Formula	Case	Theory	Remark	Result
amorphous form of In2O3	O atom (bonded to 3 In; 2.69 Å from the defect) at an O vacancy (charge 0; the missing O was bonded to 4 In; nearest metals In at 1.8 Å, In at 2.0 Å, In at 2.6 Å, In at 3.0 Å and In at 3.7 Å)	r2SCAN	such values missed their lab check; a learned potential made the glass; it may ionize in a larger cell	¹⁷O C_Q 6.18 MHz; ηQ 0.60
amorphous Si3N4 film surface with NH2 and NH site densities of 4.3 and 4.3 nm⁻², respectively	reaction N-H* + Hf(OiPr)4 → N-Hf(OiPr)3* + iPrOH (Hf(OiPr)4 = tetraisopropoxohafnium) at a full inhibitor layer of acetylacetone (enol) (bound by Hacac + NH2* → C5H7O2* + NH3; 3.4 per nm²), less one molecule per cell,, 1.16 nm² slab cell, gas phase at 10 Pa	transition-state theory on HSE06-D3(BJ)//r2SCAN+rVV10	not checked against measurements; crowded by its periodic images; from a constrained structure, not a true saddle; its edge-sharing tetrahedra may be unusually reactive; one patch of a glass that a learned potential made; the slab has a lower form; with estimated vibrations	Arrhenius activation energy for reaction from the adsorbed state (250 °C) 2.97 eV; log10(k/s⁻¹) from the adsorbed state at 250 °C -15.5
gas-phase reaction InI3 + NH3 → InI2(NH2) + HI	-	ωB97M-V//PBE0-D3(BJ)	not checked against measurements	ΔH_298K for the reaction 122.0 kJ mol⁻¹; ΔrG (298 K, 1 bar) 117 kJ mol⁻¹; ΔrG (500 K, 1 bar) 112 kJ mol⁻¹; ΔrG (700 K, 1 bar) 106 kJ mol⁻¹
dissociative electron attachment to gas-phase SiCl3I yielding SiCl3⁻ + I	-	PBE0-D3(BJ)//ωB97X-D3(BJ)	not checked against measurements	reaction threshold energy from thermochemistry at 0 K 0.26 eV
surface reaction CH3CH2OH(ads) → CH3CH2O(ads) + H(ads) on Cp-covered Ru(0001) (1.9 Cp nm⁻²)	surface cell area 1.59 nm²	r2SCAN+rVV10//rev-vdW-DF2	the same calculation in rev-vdW-DF2 missed its lab check on clean surfaces' barriers; any barrier to entering the layer is left out	transition-state energy referenced to the vapour-phase reactant -0.28 eV
wurtzite AlN containing 16.7 at.% scandium relative to total cations	(0001) film, -1% biaxial strain, one Al40Sc8N48 SQS, lowest-barrier unconstrained switching path found, 48 f.u.	HSE06 on r2SCAN+rVV10 geometries	-	theoretical band gap (at the transition state) 4.8 eV
Si–O bond cleavage in Si(NH2)3-OSiH3 (silicon oxynitride cluster model) via acid hydrolysis with H3O⁺ in water	3 additional explicit H₂O, etchant at 1 mol L⁻¹, associative reaction path	r2SCAN-D4/SMD//B3LYP-D4	this method missed its lab check	Gibbs free energy of the reactant complex relative to the separated reactants at 25 °C -21.5 kJ mol⁻¹; Gibbs energy of activation Δ‡G for TS1 measured from the isolated reactants (formation of the Si-O bond, 25 °C) -0.3 kJ mol⁻¹; Gibbs free energy of the first intermediate (adduct) relative to the separated reactants at 25 °C -29.5 kJ mol⁻¹; G_rel of the 2nd TS (3 H transfers, T = 25 °C, zero at isolated reactants) -15.1 kJ mol⁻¹; free energy of intermediate 2 (an adduct) with respect to the isolated reactants at 25 °C -85.1 kJ mol⁻¹; free energy of TS3 with respect to the isolated reactants at 25 °C for Si–O bond formation with 2 hydrogen transfers -28.8 kJ mol⁻¹
a-InGaZnO4 at a low density of 5.53 g/cm³	O atom (bonded to 2 In and 2 Zn at 1.89 to 2.19 Å), defect-free, melt-quenched sample 4	r2SCAN	such values missed their lab check; a learned potential made the glass	¹⁷O C_Q -1.58 MHz; ηQ 0.64